Computed values

formula	space group	system	theory	result
HfZr	P$\bar{6}$m2	-	DFT (r2SCAN)	intraband plasma frequency 3.93 eV; root-mean-square Fermi velocity 4.57 ×10⁵ m/s; electrical resistivity times electron MFP 15.3 ×10⁻¹⁶ Ω m²; ω$_{p}$,min 3.80 eV; maximum Drude plasma frequency 4.00 eV; ρλ product along the best axis 14.7 ×10⁻¹⁶ Ω m²
O$_{5}$Sc$_{6}$	C2/m	-	DFT (r2SCAN)	maximum ρλ over the transport axes 20.6 ×10⁻¹⁶ Ω m²
FeIr$_{2}$Y$_{2}$	Immm	193Ir Mössbauer spectrum	DFT (r2SCAN)	Ir IS vs. Ir metal 1.90 mm/s
Rb3AcBi2S6	C2/m	-	r²SCAN+rVV10 shifted to the HSE06 gap	threshold energy for direct absorption of 1 per micrometer 3.36 eV; calculated E$_{onset}$ − E$_{g}$ 0.35 eV; threshold energy for direct absorption of 10 per micrometer 3.43 eV; α$_{dir}$(589 nm) 0.00 per μm; η$_{max}$ of an ideal 0.5 μm thick solar cell (direct transitions only) 2.0 %
NbO$_{6}$Ti$_{2}$	P$\bar{3}$1m	-	r²SCAN+U	minimum Nb–O interatomic distance 2.00 Å; minimum Ti–O interatomic distance 2.00 Å
AuNb$_{2}$Sn	P4/mmm	-	DFT (r2SCAN)	V$_{zz}$(Nb) -6.33 ×10²¹ V/m²; niobium electric field gradient (EFG) asymmetry parameter 0.77; absolute value of the nuclear quadrupole coupling constant of niobium 49.0 MHz; highest-frequency Nb NQR line 7.76 MHz; V$_{zz}$(Sn) -15.7 ×10²¹ V/m²; tin electric field gradient (EFG) asymmetry parameter 0.00
RuV3S6	P-1	-	DFT (r2SCAN)	V$_{zz}$(Ru) 5.10 ×10²¹ V/m²; ruthenium electric field gradient (EFG) asymmetry parameter 0.20; absolute value of the nuclear quadrupole coupling constant of ruthenium 56.8 MHz; highest-frequency Ru NQR line 16.9 MHz
Ca$_{3}$Ga$_{3}$GePd$_{2}$	P$\bar{6}$2m	-	DFT (r2SCAN)	imaginary part of the interband dielectric function at 3 eV 12; imaginary part of the interband dielectric function at 5 eV 5.8
NbPd4In	C2/m	-	DFT (r2SCAN)	elastic tensor component C$_{46}$ -18.2 GPa
CrO$_{8}$P$_{2}$Sr	P$\bar{1}$	-	r²SCAN+U	density of states effective mass for electrons 11 m₀; N$_{c}$ at 300 K 9e+20 cm⁻³; ΔE to next CB (same spin) 0.06 eV; separation between the spin-up and spin-down conduction band minima 1.91 eV; hole effective mass 4.4 m₀; m$_{dh}$* 3.6 m₀
Ag2NiCr2Se6	C2/m	-	DFT (r2SCAN)	K 51.1 GPa
Al$_{4}$CrRh$_{5}$	P4/mmm	-	DFT (r2SCAN)	number of electrons in occupied 3d states per Cr atom 4.8; DOS-weighted average of E − E$_{F}$ over occupied Cr 3d states -1.96 eV; number of electrons in occupied 4d states per Rh atom 8.5; DOS-weighted average of E − E$_{F}$ over occupied Rh 4d states -3.29 eV; number of electrons in occupied 3p states per Al atom 2.0; DOS-weighted average of E − E$_{F}$ over occupied Al 3p states -4.62 eV
Sr3LuFeO6	R-3c	-	r²SCAN+U	density of states effective mass for electrons 20 m₀; N$_{c}$ at 300 K 2.3e+21 cm⁻³; ΔE to next CB (same spin) 0.25 eV; hole effective mass 19 m₀; m$_{dh}$* 14 m₀; effective density of states in the valence band at 300 K 1.4e+21 cm⁻³
BiMg$_{5}$Y$_{6}$	Immm	-	DFT (r2SCAN)	volume 27.5 Å^3/atom
Au$_{3}$Ga$_{4}$SnSr$_{2}$	P$\bar{4}$m2	-	DFT (r2SCAN)	minimum Au–Ga interatomic distance 2.54 Å; minimum Ga–Sn interatomic distance 2.76 Å; minimum Sr–Ga interatomic distance 3.39 Å
Cl$_{8}$CuHg$_{2}$K	P$\bar{1}$	-	r²SCAN+rVV10	number of electrons in occupied 3p states per K atom 6.0; K 3p-band center vs. VBM (occupied states) -11.60 eV; number of electrons in occupied 3d states per Cu atom 9.2; Cu 3d-band center vs. VBM (occupied states) -2.75 eV; number of electrons in occupied 5d states per Hg atom 9.9; Hg 5d-band center vs. VBM (occupied states) -5.49 eV